Calculated properties

| crystal | system | method | remark | result |
|---|---|---|---|---|
| Mo(110)-(2×1)-O (θ = 1/2, 3-fold hollow sites) | C atom (bonded to 2 H and 2 C; C-C 1.52 Å) of intact adsorbed BuSH, coverage 0.89 per nm² | RPBE ΔSCF on r2SCAN+rVV10 geometries | not checked against measurements; at best metastable, as a reacted form is lower; the hole is probably overscreened in this small cell | core-level C 1s binding-energy shift (relative to C bonded to 2 H and 2 C in gaseous BuSH, 1.52 and 1.53 Å from its heavy neighbours, after adding the adsorbate-free surface's work function) -0.72 eV |
| Si(100)-(2×1), with one Cl on each dimer atom | C atom (in CH2O2; bonded to H and 2 O, and to Si of the surface) of reacted HCOOH (inserted into a surface Si-Si bond), coverage 0.85 per nm² | r2SCAN ΔSCF on r2SCAN+rVV10 geometries | not checked against measurements; other products may be lower | core-level C 1s binding-energy shift (relative to C bonded to H and 2 O in gaseous HCOOH) -3.25 eV; initial-state part of the C 1s shift (relative to C bonded to H and 2 O in gaseous HCOOH) 0.06 eV; final-state (screening) part of the C 1s shift (relative to C bonded to H and 2 O in gaseous HCOOH) -3.31 eV |
| bare (111)-oriented aluminum surface | C atom (in C8H10O2Ru; bonded to 3 C and Ru; one of 2 alike) of the adsorbed product of the step Ru(dmbd)(CO)3 → Ru(dmbd)(CO)2* + CO* (dmbd = 2,3-dimethylbutadiene), coverage 0.91 per nm² | PBEsol ΔSCF on r2SCAN+rVV10 geometries | not checked against measurements; the product may have lower forms | core-level C 1s binding-energy shift (relative to C bonded to 3 C and Ru in gaseous Ru(dmbd)(CO)3, after adding the adsorbate-free surface's work function) -1.79 eV |
| fluorinated (-111) surface of monoclinic HfO2 with 18.3 F atoms per nm² | C atom (bonded to 2 O and C) of intact adsorbed acetic acid, coverage 0.76 per nm² | PBEsol ΔSCF on r2SCAN+rVV10 geometries | not checked against measurements; the surface is metastable, as it has a lower form; a bond of the surface opens; less sure, as electrons probably drifted into a level that the hole pulls down | core-level C 1s binding-energy shift (relative to C bonded to 2 O and C in gaseous AcOH) 0.96 eV |
| amorphous SiO2 surface with OH at an areal density of 4.1 nm⁻² | C atom (in a molecule with no bond to the surface; bonded to 3 H and N; one of 3 alike) of intact adsorbed NMe3, coverage 0.69 per nm² | PBEsol ΔSCF on r2SCAN+rVV10 geometries | not checked against measurements; one small patch, and a learned potential made the glass; the surface is metastable, as it has a lower form; at best metastable, as a reacted form is lower | core-level C 1s binding-energy shift (relative to C bonded to 3 H and N in gaseous NMe3) 0.53 eV |
| (0001) face of beta-Si3N4 bearing 6.0 NH2 and 6.0 NH species per square nanometre | C atom (in CO; bonded to O, and to N and Si of the surface) of reacted CO (turned into CH2NO (with NH2 from the slab, on Si)), coverage 0.67 per nm² | PBEsol ΔSCF on r2SCAN+rVV10 geometries | not checked against measurements; other products may be lower; less sure, as electrons probably drifted into a level that the hole pulls down | core-level C 1s binding-energy shift (relative to C bonded to O in gaseous CO) -5.60 eV |
| bare, unpassivated (110) RuAl | C atom (bonded to 2 H, C and Al, and to Ru of the surface; C-C 1.53 Å, C-Al 2.01 Å, C-surface Ru 2.52 Å) of intact adsorbed AlEt3, coverage 1.00 per nm² | PBEsol ΔSCF on r2SCAN+rVV10 geometries | not checked against measurements | core-level C 1s binding-energy shift (relative to C bonded to 2 H, C and Al in gaseous AlEt3, after adding the adsorbate-free surface's work function) -1.13 eV |
| bare (111)-oriented iridium surface | C atom (in CH2; bonded to 2 H, and to 2 Ir of the surface) of the adsorbed product of the step Me* → CH2* + H* (earlier: Me is adsorbed alone), coverage 0.98 per nm² | r2SCAN ΔSCF on r2SCAN+rVV10 geometries | not checked against measurements; the product may have lower forms | core-level C 1s binding-energy shift (relative to C bonded to 4 H in gaseous CH4, after adding the adsorbate-free surface's work function) -2.26 eV; initial-state part of the C 1s shift (relative to C bonded to 4 H in gaseous CH4, after adding the adsorbate-free surface's work function) 2.40 eV; final-state (screening) part of the C 1s shift (relative to C bonded to 4 H in gaseous CH4, after adding the adsorbate-free surface's work function) -4.66 eV |
| clean monoclinic ZrO2(-111) surface | C atom (bonded to 3 H and C) of intact adsorbed EtOH, coverage 0.75 per nm² | PBEsol ΔSCF on r2SCAN+rVV10 geometries | not checked against measurements | core-level C 1s binding-energy shift (relative to C bonded to 3 H and C in gaseous EtOH) -0.42 eV |
| bare Co(0001) | C atom (in C2H5S; bonded to 3 H and C) of the adsorbed product of the step EtSH → SEt* + H* (EtSH dissociates at a bond to H), coverage 1.19 per nm² | RPBE ΔSCF on r2SCAN+rVV10 geometries | not checked against measurements; the product may have lower forms; the hole is probably overscreened in this small cell | core-level C 1s binding-energy shift (relative to C bonded to 3 H and C in gaseous EtSH, after adding the adsorbate-free surface's work function) -1.22 eV |
| adsorbate-free cubic-phase TaN(100) with structural distortion | C atom (bonded to 3 H and Si, and to Ta of the surface) of intact adsorbed SiMe2(NMe2)2, coverage 0.65 per nm² | PBEsol ΔSCF on r2SCAN+rVV10 geometries | not checked against measurements; the thin slab distorts; the surface is metastable, as it has a lower form; partly dissociated, with a bond stretched by over 18%; the slab is probably too thin, so it may be 0.4 eV off | core-level C 1s binding-energy shift (relative to C bonded to 3 H and Si in gaseous SiMe2(NMe2)2, after adding the adsorbate-free surface's work function) -0.93 eV |
| fully oxygen-covered TiN(111), with the O adatoms extending the N sublattice and a third of them carrying H | C atom (bonded to 3 H and In; one of 3 alike) of intact adsorbed InMe3, coverage 1.08 per nm² | r2SCAN ΔSCF on r2SCAN+rVV10 geometries | not checked against measurements; an idealized termination; the hole is probably overscreened in this small cell | core-level C 1s binding-energy shift (relative to C bonded to 3 H and In in gaseous InMe3, after adding the adsorbate-free surface's work function) -1.81 eV; final-state (screening) part of the C 1s shift (relative to C bonded to 3 H and In in gaseous InMe3, after adding the adsorbate-free surface's work function) -1.30 eV |